Calculations on the (100) surface of orthorhombic InZnNO (space group Pca21, orthorhombic) (5.9-Å-thick slab) with MACE-MPA-0 (machine-learned potential) yield a surface energy γ of 0.89 J m⁻².

With SCAN+rVV10, we obtain for the (100) surface of orthorhombic PdK2S2 (space group Immm, orthorhombic) (9.0-Å-thick slab) a workfunction of 2.75 eV.

Calculations on TaNbMoCr (space group F-43m) with r2SCAN yield a lattice parameter along the a axis of 6.312 Å, a crystal density of 11.14 g/cm^3, an avg. NN distance rNN of 2.733 Å and a shortest interatomic distance of 2.733 Å.

With HSE06, we obtain for the (010) surface of orthorhombic Nb11Hf (space group Cmmm, orthorhombic) (13.9-Å-thick slab) a workfunction of 4.65 eV.

Calculations on B substituting for C (next to 3 Ti and 3 V) in Ti4VAl2C3 (space group R-3m) (1 in 12) with HSE06 yield a near-Fermi-level density of states (DOS, window half-width ≈ 0.4 eV) of 0.269 states/eV per atom.

With HISS, we obtain for the (110) surface of HfS (space group I41md) (17.9 Å film) (remark: doubtful: it includes the strain energy of another functional's geometry) a surface energy γ of 1.81 J m⁻².

Calculations on a neutral Ti vacancy in Ti2WMoTe8 (space group P-6m2) (48-atom cell) with r2SCAN+SOC yield a near-Fermi-level density of states (DOS, window half-width ≈ 0.4 eV) of 0.293 states/eV per atom.

With r2SCAN, we obtain for the (010) surface of monoclinic MoTa3 (space group P21/m, monoclinic) (9.2-Å-thick slab) a near-Fermi-level density of states (DOS, window half-width ≈ 0.2 eV) of 0.895 states/eV per atom.

With PBEsol, we obtain for the (111) surface of Cs2ThI6 (space group Fm-3m) (6.9 Å film) a calculated lowest direct bandgap of 3.289 eV.

Calculations on NaAlSe2 (space group C2/m) with HSE06 yield a calculated max. energy gap near EF of 3.634 eV and a calculated highest occupied to lowest unoccupied eigenvalue gap of 3.634 eV.

With PBEsol, we obtain for monoclinic ordered KO3I0.5Cl0.5 (space group Pm, monoclinic) (remark: doubtful) a harmonic average of the effective mass of holes over crystal directions of 1.509 m₀.

Calculations on Pd on the In site in cubic InN (on 1 of 16 sublattice sites) with r2SCAN yield a lattice parameter along the a axis of 4.991 Å, a mean dopant–neighbour distance over the 4 closest atoms of 2.139 Å and a relative change in volume per atom of -0.490 %.

With r2SCAN, we obtain for Ag on the Pd site (site 1 of 2) in tetragonal AuPd5Sr8 (space group I-4, tetragonal) (20% Ag substitution) a lattice parameter along the a axis of 9.522 Å, a lattice parameter c of 9.429 Å, a mean dopant–neighbour distance over the 8 closest atoms of 3.348 Å and a relative change in volume per atom of 2.473 %.

With PBEsol, we obtain for the (100) surface of La4Sn2O (space group I4/mmm) (4.8 Å film) a surface energy γ of 0.86 J m⁻².

Calculations on tetragonal Co3Fe4 (space group I4/mmm, tetragonal) with PBEsol yield a single-crystal elastic constant C13 of 175.0 GPa, a single-crystal elastic constant C33 of 297.4 GPa, a single-crystal elastic constant C44 of 141.9 GPa, a largest local spin magnetic moment μ_spin of 2.733 Bohr magnetons, a Poisson's ratio νH in the Hill approximation of 0.300 and a polycrystalline P-wave velocity of 6.380 km s⁻¹.

With SOGGA, we obtain for the (10-11) surface of rhombohedral Al6Cu7 (space group R-3m, rhombohedral) (8.3-Å-thick slab) a near-Fermi-level density of states (DOS, window half-width ≈ 0.2 eV) of 0.348 states/eV per atom.